First-principles data

compound; system; theory; remark; vertical transition level relative to the a-InGa3Zn2O8 valence band maximum, q = +2 → +1 [eV]; reorganization energy in the final charge state, q = +2 → +1 [eV]; ΔQ = (Σ m_i ΔR_i²)^½ between charge states +2 and +1 [amu^½ Å]
nitrogen on the oxygen site near the interface of a-Al2O3 on a-InGa3Zn2O8; 1.2 Å into the amorphous Al2O3 from interface 1, at a site bonded to 2 Al + 1 Ga; DFT-HSE06; "one site in one model; a metastable level; not converged with the cell's size; this method missed its lab check; includes rebonding"; 3.53; 2.09; 7.0